[HSE06] YScSe2 in P4/mmm, neutral interstitial Y, 32-atom host supercell (remark: doubtful: a label or description may not fit the structure that was computed): density of states within about 0.4 eV of the Fermi energy = 0.419 states/eV per atom
[HSE06+D3(BJ)] La2Te5 in Cmcm, neutral missing Te atom (site 2 of 5), 28-atom host supercell: density of states within about 0.4 eV of the Fermi energy = 0.249 states/eV per atom
[rVV10] TiMo3Te8 in P-6m2, neutral missing Mo atom (site 2 of 2), 36-atom host supercell: density of states within about 0.4 eV of the Fermi energy = 0.600 states/eV per atom
[TM] MgGa5 in R32: density of states within about 0.4 eV of the Fermi energy = 0.384 states/eV per atom
[HSE06] Ti5MoCu2 in I4/mmm, neutral missing Ti atom (next to 2 Cu, 4 Mo and 8 Ti), 32-atom host supercell: density of states within about 0.4 eV of the Fermi energy = 0.948 states/eV per atom
[HSE06] Sc2PSe in Pmmn: density of states within about 0.4 eV of the Fermi energy = 0.293 states/eV per atom
[HSE06] Co3NiSiGe in Pmn21: density of states within about 0.4 eV of the Fermi energy = 0.244 states/eV per atom, spin polarisation of the electronic states near the Fermi level = 1.36 %, maximum local spin moment = 1.655 μB
[r²SCAN+D3(BJ)-ATM] Hf2Zr2N3 in P-1: density of states within about 0.4 eV of the Fermi energy = 0.358 states/eV per atom
[PBEsol+SOC] Ti8GaC4 in I4/m, Zr replacing Ti (site 2 of 2), 12.5% Zr-doped: density of states within about 0.4 eV of the Fermi energy = 0.613 states/eV per atom
[PBEsol+SOC] MoCu2Al6 in P-3m1, Fe replacing Mo, site fraction 1/4: density of states within about 0.4 eV of the Fermi energy = 0.444 states/eV per atom, cell spin magnetic moment = 2.619 μB, maximum local spin moment = 2.020 μB, largest orbital moment magnitude on any atom = 0.045 μB
[r²SCAN] TiTaGe in P31m, Nb replacing Ti, site fraction 1/9: density of states within about 0.4 eV of the Fermi energy = 0.766 states/eV per atom
[PBEsol] TaNb2MoS8 in P1, Sb replacing Nb (site 2 of 2), site fraction 1/4: density of states within about 0.4 eV of the Fermi energy = 0.515 states/eV per atom
[PBEsol] cubic Laves phase YCo2 in Fd-3m, Sr replacing Y, 6.25% Sr-doped: density of states within about 0.4 eV of the Fermi energy = 1.210 states/eV per atom, spin polarisation of the electronic states near the Fermi level = -55.10 %, cell spin magnetic moment = 30.49 μB, maximum local spin moment = 1.204 μB
[r²SCAN] HfTi2C2N in P3m1: density of states within about 0.4 eV of the Fermi energy = 0.208 states/eV per atom
[HISS] MnPt2Zn8 in Immm (remark: not the ground state): density of states within about 0.4 eV of the Fermi energy = 0.234 states/eV per atom, spin polarisation of the electronic states near the Fermi level = -3.90 %, maximum local spin moment = 4.266 μB
[PBEsol] Y2CuAl3 in P3m1, Ni replacing Cu, site fraction 1/4: density of states within about 0.4 eV of the Fermi energy = 0.589 states/eV per atom